HSE06 hybrid DFT predicts that the (110) surface of FePt5 [P4/mmm] (3.9 Å film) (remark: doubtful) has a vacuum work function of 5.54 eV.
r2SCAN meta-GGA gives Va_Zn⁰ in Zn2RhLa6 [P-62m, no. 189] (27-atom cell) a N(E) within ~0.4 eV of EF of 1.203 states/eV per atom.
r2SCAN+SOC gives a (10-10)-oriented AlZn2Y3Mg3 surface [P-62m, no. 189] (13.1 Å film) (remark: doubtful: it includes the strain energy of another functional's geometry) an E_surf of 1.32 J m-2.
r2SCAN meta-GGA predicts that the (100) surface of VMoRu [P4/nmm] (12.1 Å film) has a vacuum work function of 3.83 eV.
r2SCAN+D3(BJ)-ATM gives RhTaP [Pnma, no. 62] a formation energy per atom of -0.89 eV atom⁻¹.
GGA-PBEsol gives a (11-20)-oriented GaZr4PN2 surface [P-6m2, no. 187] (5.0 Å film) a vacuum work function of 3.50 eV.
vdW-DF2 gives Ta_Pu in rock salt PuSe (1 in 16) (remark: doubtful: it includes the strain energy of another functional's geometry) a substitutional energy of 4.03 eV.
r2SCAN meta-GGA predicts that La_Sr (site 1 of 2) in CuSr2 [Pnma, no. 62] (1 in 16) has a lattice constant a of 6.906 Å, a unit-cell parameter b of 4.315 Å, a c lattice constant of 15.43 Å, an average nearest-neighbor distance at the 3-coordinate dopant site of 2.947 Å and a per-atom volume change ΔV/V0 of -1.504 %.
r2SCAN+SOC gives the (101) surface of Zr2TiZn3 [P4/mmm] (12.2 Å film) a N(E) within ~0.2 eV of EF of 0.873 states/eV per atom.
SCAN predicts that Se_i⁰ in Y8P3Se4S [R-3m, no. 166] (32-atom cell, from the pure elements) (remark: doubtful: it includes the strain energy of another functional's geometry) has a formation energy of 2.36 eV.
r2SCAN meta-GGA gives Pd4Pt2TiZr [P4/mmm, no. 123] (remark: doubtful: the average over energy may be far from the value at the Fermi level itself, and can even change the other way) a N(E) within ~0.4 eV of EF of 0.500 states/eV per atom.
EV93 gives a (1 1 0)-oriented RuZr5 surface [P4/mmm, no. 123] (6.9 Å film) a N(E) within ~0.2 eV of EF of 1.234 states/eV per atom.
PET-OMAD-S (machine-learned potential) predicts that Cd2Ga8Sb8TeS [Pm] has a shear sound speed (polycrystalline) of 2.061 km/s and a θD from the mean sound velocity of 223.6 K.
GGA-PBEsol predicts that As_Ge (next to 3 Ge and 1 Sn) in Sn5Ge3Si4 [P3m1, no. 156] (1 in 9) (remark: doubtful) has a substitutional energy of 0.20 eV.
HISS+SOC gives GaNi2Ge2 [Pmmn, no. 59] a calculated electronic band gap of 0.00 eV.
HSE06 hybrid DFT gives O_i⁰ in Cd2MgS2Te [P3m1, no. 156] (24-atom cell, from the pure elements) (remark: doubtful: it includes the strain energy of another functional's geometry) a formation energy of -0.53 eV.